When TaNbInC [P-6m2] is calculated with PET-OMat-S (machine-learned potential), the bulk modulus B is 154 GPa. We ran rVV10 on BiIn3Te6 [P21/m] and found that its bulk modulus B is 26 GPa. When La6IrRhO14 [C2/m] is calculated with r2SCAN (remark: doubtful), the bulk modulus B is 124 GPa. When ZnCuMo2O8 [P-1] is calculated with MACE-MPA-0 (machine-learned potential), the bulk modulus B is 57 GPa. When ordered Cd0.25Hg0.75S0.5Te0.5 [Amm2] is calculated with PBEsol, the bulk modulus B is 50 GPa. When Mn5Fe [P-6m2] is calculated with PET-OMat-S (machine-learned potential), the bulk modulus B is 148 GPa. We ran PBEsol on ordered NbMo2.5W0.5 [Immm] and found that its bulk modulus B is 261 GPa. When Ca4La2As3O2 [I4/mmm] is calculated with PBEsol, the bulk modulus B is 69 GPa. When Pt9Ag5Au [Cm] is calculated with PET-OMAD-S (machine-learned potential), the bulk modulus B is 200 GPa. We ran EAM (force field) on Co3CuNi4 [P2/m] and found that its bulk modulus B is 174 GPa. When ordered GaP0.2As0.4Sb0.4 [Cm] is calculated with MACE-MPA-0 (machine-learned potential), the bulk modulus B is 57 GPa. When Al6As5P [Cm] is calculated with PBEsol, the bulk modulus B is 75 GPa. We ran HSE06 on Sr2ZnGe2OS6 [P-421m] and found that its bulk modulus B is 47 GPa. When Mg3Zr2 [R-3m] is calculated with SevenNet-0 (machine-learned potential), the bulk modulus B is 51 GPa. When ordered W0.5Mo0.5S0.5Se1.5 [Pmc21] is calculated with rVV10, the bulk modulus B is 52 GPa. We ran MEAM (force field) on Mn2Fe2Co [R3m] and found that its bulk modulus B is 165 GPa.